Calculations on a Cl-on-S substitution (Cl$_\text{S}$) (next to 3 W) in a sheet of S8 Sn1 Ta1 W2 (substituted fraction x = 1/32) with DFT (r2SCAN) yield a density of states within about 0.4 eV of the Fermi energy of 0.263 states/eV per atom. Calculations on a F-on-O substitution (F$_\text{O}$) (site 2 of 4) in Ca1 Ge2 O7 Ti1 (space group C2) (substituted fraction x = 1/21) with SevenNet-l3i5 (machine-learned potential) yield an energy of substitution of -0.22 eV. Calculations on C1 Ge10 Si5 (space group P1) with SOGGA yield a density of states within about 0.4 eV of the Fermi energy of 0.068 states/eV per atom. Calculations on a Nb-on-Ti substitution (Nb$_\text{Ti}$) in Hf1 Pt4 Sb4 Ti2 (space group I$\bar{4}$2m) (substituted fraction x = 1/8) with DFT (r2SCAN) yield an a-axis length of 6.273 Å, a c of 12.29 Å, an average nearest-neighbor distance at the 4-coordinate dopant site of 2.666 Å and a lattice volume change on a per-atom basis of 0.347 %. With N12, we obtain for a Sb-on-Cr substitution (Sb$_\text{Cr}$) in L12 CrPt$_{3}$ (space group Pm$\bar{3}$m) (substituted fraction x = 1/8) (remark: doubtful: it includes the strain energy of another functional's geometry) an energy of substitution of -0.12 eV. With DFT (r2SCAN), we obtain for a Te-on-I substitution (Te$_\text{I}$) in I1 La5 Sn3 (space group P6$_{3}$/mcm) (substituted fraction x = 1/4) an a-axis length of 9.782 Å, a c of 7.197 Å, an average nearest-neighbor distance at the 8-coordinate dopant site of 3.285 Å and a lattice volume change on a per-atom basis of 0.333 %. With DFT (r2SCAN), we obtain for the (010) surface of ZnP2 (space group Pna21) (5.1 Å film) a calculated bandgap energy of 0.00 eV. Experimentally, bulk ZnP2 (black modification (type 2)) has a band gap of 1.6 eV (single crystal, 2 K, from C exciton series, E parallel to c). Calculations on a neutral Zr vacancy (site 2 of 2) in a sheet of Zr3TaSe8 (36-atom cell) with HSE12s yield a density of states within about 0.4 eV of the Fermi energy of 0.264 states/eV per atom. With BLYP, we obtain for two-layer pseudowollastonite (calcium metasilicate) (space group C2/c) a calculated maximum gap around the Fermi energy of 5.005 eV and a calculated energy gap between occupied and unoccupied states of 5.005 eV. With hybrid DFT (HSE06), we obtain for neutral interstitial O (O$_\text{i}$) in F11 Na1 Ti1 Zr2 (space group C2/m) (simulation box of 30 atoms) (remark: doubtful) a calculated maximum gap around the Fermi energy of 2.510 eV. With HISS, we obtain for C40 titanium disilicide a density of states within about 0.2 eV of the Fermi energy of 0.307 states/eV per atom. Calculations on the (010) surface of Cr5Fe3 (space group Cmmm) (3.9 Å film) with DFT (r2SCAN) yield a mean nearest-neighbor separation of 2.310 Å, a slab thickness between the outermost nuclei of 2.012 Å and a minimum interatomic distance of 2.155 Å. With r2SCAN+D3(BJ)-ATM, we obtain for a vanadium-on-Zr substitution in a sheet of Hf3 Se10 Zr2 (substituted fraction x = 1/4) (remark: doubtful) a WF of 5.91 eV. Calculations on ScRhAs (space group P-62m) with MS0 (remark: doubtful: it includes the strain energy of another functional's geometry) yield an E$_{f}$ of -1.20 eV per atom. With DFT (r2SCAN), we obtain for Cu2 Hg1 S1 Se3 Si1(010) (space group Cm) (12.0 Å thick layer) a calculated bandgap energy of 0.77 eV. With HSEsol, we obtain for Cd5 S1 Te4(11$\bar{2}$0) (space group R3m) (9.0 Å thick layer) an EA of 3.87 eV. With vdW-DF-cx, we obtain for K3 Sb2(110) (space group C2/c) (6.4 Å thick layer) (remark: doubtful: it includes the strain energy of another functional's geometry) a surface energy per unit area of 0.30 J/m^2. With HISS+SOC, we obtain for Pt1 Te1(101) (space group P4$_{2}$/mmc) (6.8 Å thick layer) (remark: doubtful: it includes the strain energy of another functional's geometry) a surface energy per unit area of 0.72 J/m^2. With r2SCAN+D3(BJ), we obtain for an In-on-Al substitution (In$_\text{Al}$) (site 3 of 6) in Al4 As3 Sb1 (space group Cm) (substituted fraction x = 1/24) an energy of substitution of 0.27 eV. Calculations on a Sc-on-Nb substitution (Sc$_\text{Nb}$) in Au2 Nb1 (space group P6/mmm) (substituted fraction x = 1/9) with MACE-MPA-0 (machine-learned potential) yield an energy of substitution of -1.37 eV. With DFT (r2SCAN), we obtain for a Zr-on-Y substitution (Zr$_\text{Y}$) (5-fold site) in C5 Y4 (space group Pbam) (substituted fraction x = 1/16) an energy of substitution of -0.51 eV. With PBEsol+DMFT, we obtain for Ca1 Ge1 Rh1 Si2(100) (space group I4mm) (4.2 Å thick layer) a highest long-lived on-site d-electron moment in the paramagnetic (PM) phase of 0.055 μ_B, a largest equal-time local magnetic moment of any d shell of 1.134 μ_B and a mass enhancement factor of 1.037. With PET-OMat-S (machine-learned potential), we obtain for Mg5 Sr1 (space group P6/mmm) a bulk elastic modulus of 29 GPa. With vdW-DF3-opt1, we obtain for the (110) surface of TiMo8 (space group I4/mmm) (13.3 Å film) a WF of 4.75 eV. With DFT (r2SCAN), we obtain for Cu5 Pd1 Y6 (space group Cmmm) a density of states within about 0.4 eV of the Fermi energy of 0.634 states/eV per atom. Calculations on an Au-on-Cu substitution (Au$_\text{Cu}$) in Cu1 In4 Mg1 (space group I4/mcm) (substituted fraction x = 1/4) with SCAN+rVV10 (remark: doubtful: it includes the strain energy of another functional's geometry) yield an energy of substitution of -1.06 eV. With SevenNet-l3i5 (machine-learned potential), we obtain for In4GeS3 (space group Pmmn) (remark: doubtful: it relaxed to a cell whose proportions differ from the given one's by over 8%; without LO-TO splitting) a top zone-centre optical mode of 240 1/cm. With optPBE-vdW, we obtain for a Ni-on-Bi substitution (Ni$_\text{Bi}$) in monoclinic Ba$_{2}$BiTaO$_{6}$ (substituted fraction x = 1/4) (remark: doubtful: it includes the strain energy of another functional's geometry) an energy of substitution of 2.07 eV. Calculations on Au1 Ge1 Zn1(110) (space group F$\bar{4}$3m) (10.7 Å thick layer) with hybrid DFT (HSE06) yield a calculated bandgap energy of 0.00 eV. Calculations on the (11-20) surface of InMnGaF6 (space group P312) (8.1 Å film) with HISS yield a net magnetization of 0.56 Bohr magnetons per atom. Calculations on a Ga-on-Si substitution (Ga$_\text{Si}$) in cubic barium disilicide (substituted fraction x = 1/16) with DFT (r2SCAN) yield a calculated energy gap between occupied and unoccupied states of 0.000 eV. Calculations on Cl6 Cs1 Re1(11$\bar{2}$0) (space group R$\bar{3}$) (9.3 Å thick layer) with DFT (r2SCAN) yield a maximum site-projected spin moment of 1.346 μ_B.